DFT results

HSE06 on r2SCAN+rVV10 geometries run on m-Hf₀.₅Zr₀.₅O₂ (001) slab in vacuum (P21/c, 6 cation layers), Hf and Zr in alternate planes, with 4 H2O taken up on each face per 27 Å² cell (remark: not checked against measurements; some molecules are loosely bound and turn easily; sensitive to the arrangement of H; the k-mesh can miss a band edge) finished: ionization energy (IE) on the side with the lower vacuum energy = 7.49 eV, electron affinity χ at the face with the lower vacuum level = 2.00 eV
r2SCAN+rVV10 run on free-standing Hf₀.₅Zr₀.₅O₂ slab (parent phase: tetragonal P42/nmc, orientation: (101), cation layers: 6), indexed on a 3.6 × 3.6 × 5.2 Å cell, Hf and Zr in alternate planes, bare, doped with 2 In for Hf and 1 O vacancy per 45 Å² cell, dopants in the outermost cation layer (remark: not checked against measurements; includes the doped film's leaving its phase; the k-mesh can miss a band edge) finished: vacuum level on the side nearer the dopants minus the valence band edge energy = 7.06 eV, E_vac − E_VBM at the far surface = 5.22 eV, electron affinity (EA) at the face closest to the dopants = 4.31 eV, electron affinity of the far surface = 2.47 eV, calculated band gap E_g (counting any surface states) = 2.76 eV
r2SCAN+rVV10 run on a free-standing (001) film of 6 cation layers cut from monoclinic (P21/c) ZrO2, 2×1 cell, bare, doped with 1 Nb for Zr and 1 N for O per 54 Å² cell, dopants in the outermost cation layer (remark: not checked against measurements; the k-mesh can miss a band edge) finished: vacuum level on the side nearer the dopants minus the valence band edge energy = 7.55 eV, E_vac − E_VBM at the far surface = 7.84 eV, electron affinity (EA) at the face closest to the dopants = 3.67 eV, electron affinity of the far surface = 3.96 eV, calculated band gap E_g (counting any surface states) = 3.88 eV
r2SCAN+rVV10 run on unsupported (101̄0) nanosheet of 6 cation layers taken from the wurtzite polymorph of GaN (P6_3mc), 2×1 cell, bare (remark: not checked against measurements; the k-mesh can miss a band edge) finished: two-surface average ionization energy (IE) = 5.92 eV, E_vac − E_CBM averaged over both faces = 3.95 eV, calculated band gap E_g (counting any surface states) = 1.97 eV
r2SCAN+rVV10 run on brookite TiO₂(010) (Pbca, free-standing slab, 6 cation layers), indexed on a 9.2 × 5.4 × 5.1 Å cell, with 2 HF taken up on each face per 47 Å² cell (remark: not checked against measurements; sensitive to the arrangement of H; the k-mesh can miss a band edge) finished: IP (surface with the higher vacuum level) = 8.37 eV, ionization energy (IE) on the side with the lower vacuum energy = 7.99 eV, electron affinity referenced to the higher of the slab's two vacuum levels = 5.33 eV, electron affinity χ at the face with the lower vacuum level = 4.94 eV, calculated band gap E_g (counting any surface states) = 3.04 eV
one-shot HSE06 on r2SCAN+rVV10 orbitals and geometries run on m-Hf₀.₅Zr₀.₅O₂ (1̄11) slab in vacuum (P21/c, 6 cation layers), Hf and Zr in alternate planes, bare, doped with 1 Zn for Hf and 1 O vacancy per 44 Å² cell, dopants in the second cation layer (remark: not checked against measurements; the k-mesh can miss a band edge) finished: vacuum level on the side nearer the dopants minus the valence band edge energy = 7.50 eV, E_vac − E_VBM at the far surface = 7.57 eV, electron affinity (EA) at the face closest to the dopants = 2.25 eV, electron affinity of the far surface = 2.32 eV, calculated band gap E_g (counting any surface states) = 5.25 eV
one-shot HSE06 on r2SCAN+rVV10 orbitals and geometries run on m-ZrO₂ (001) slab in vacuum (P21/c, 6 cation layers), 2×1 cell, bare, doped with 2 Gd for Zr and 1 O vacancy per 54 Å² cell, dopants in the middle layers (remark: not checked against measurements; includes the doped film's leaving its phase; the k-mesh can miss a band edge; 4f levels left out) finished: two-surface average ionization energy (IE) = 8.83 eV, E_vac − E_CBM averaged over both faces = 3.38 eV, calculated band gap E_g (counting any surface states) = 5.45 eV
r2SCAN+rVV10 run on unsupported (0001) nanosheet of 7 cation layers taken from the wurtzite polymorph of AlN (P6_3mc), 2×2 cell, with 3 × (OH⁻ added on the positive face and H⁺ added on the negative face), doped with 1 La for Al per 33 Å² cell, dopants in the outermost cation layer at the polarization's positive face (remark: not checked against measurements; includes a lasting rearrangement of the host; sensitive to the arrangement of H; the k-mesh can miss a band edge) finished: ionisation potential at the positive polar surface = 4.58 eV, ionisation potential at the negatively polarised face = 3.47 eV, EA (positive polar face) = 1.90 eV, EA of the negatively polarized surface = 0.79 eV, calculated band gap E_g (counting any surface states) = 2.68 eV
r2SCAN+rVV10 run on suspended 6-cation-layer-thick TiO₂ membrane cut parallel to the (101) plane of anatase (I41/amd), 2×1 cell, bare, doped with 1 Mg for Ti and 1 O vacancy per 39 Å² cell, dopants in the middle layers (remark: not checked against measurements; the k-mesh can miss a band edge) finished: IP (surface with the higher vacuum level) = 7.78 eV, ionization energy (IE) on the side with the lower vacuum energy = 7.71 eV, electron affinity referenced to the higher of the slab's two vacuum levels = 4.99 eV, electron affinity χ at the face with the lower vacuum level = 4.93 eV, calculated band gap E_g (counting any surface states) = 2.79 eV
r2SCAN+rVV10 run on freestanding (111)-oriented nonpolar Pbcn HfO₂ thin film with a thickness of 5 cation layers, indexed on a 4.9 × 5.7 × 5.2 Å cell, at -3% biaxial strain, bare (remark: not checked against measurements; it may have no barrier to the lower form; only metastable; the k-mesh can miss a band edge) finished: IP (surface with the higher vacuum level) = 7.33 eV, ionization energy (IE) on the side with the lower vacuum energy = 6.58 eV, electron affinity referenced to the higher of the slab's two vacuum levels = 3.17 eV, electron affinity χ at the face with the lower vacuum level = 2.42 eV, calculated band gap E_g (counting any surface states) = 4.16 eV
one-shot HSE06 on r2SCAN+rVV10 orbitals and geometries run on a free-standing (-111) film of 6 cation layers cut from monoclinic (P21/c) Hf0.5Zr0.5O2, Hf and Zr in alternate planes, bare, doped with 1 Mg for Hf and 1 O vacancy per 44 Å² cell, dopants in the second cation layer (remark: not checked against measurements; includes a move of the O vacancy to the surface; the k-mesh can miss a band edge) finished: vacuum level on the side nearer the dopants minus the valence band edge energy = 6.86 eV, E_vac − E_VBM at the far surface = 7.58 eV, electron affinity (EA) at the face closest to the dopants = 1.80 eV, electron affinity of the far surface = 2.51 eV, calculated band gap E_g (counting any surface states) = 5.07 eV
one-shot HSE06 on r2SCAN+rVV10 orbitals and geometries run on a free-standing (111) film of 6 cation layers cut from monoclinic (P21/c) Hf0.5Zr0.5O2, Hf and Zr in alternate planes, bare, doped with 2 Y for Hf and 1 O vacancy per 49 Å² cell, dopants in the second cation layer (remark: not checked against measurements; the k-mesh can miss a band edge) finished: vacuum level on the side nearer the dopants minus the valence band edge energy = 7.10 eV, E_vac − E_VBM at the far surface = 7.92 eV, electron affinity (EA) at the face closest to the dopants = 2.16 eV, electron affinity of the far surface = 2.97 eV, calculated band gap E_g (counting any surface states) = 4.95 eV